First-principles data

r²SCAN and r²SCAN+rVV10 predicts that SiNF (Pmn21, No. 31) has a high-frequency dielectric constant ε_∞ of 2.84, an ionic contribution to the dielectric constant of 2.43, an index of refraction of 1.69, a birefringence δ of 0.193, a reflectance R (hν < E_g) of 0.065 and an electronic polarizability of 3.06 Å³ per formula unit.

HSE gives Bi2WO6 (Pca21) a high-frequency dielectric constant ε_∞ of 5.37, an index of refraction of 2.32, a birefringence δ of 0.045, a reflectance R (hν < E_g) of 0.158 and an electronic polarizability of 17.7 Å³ per formula unit.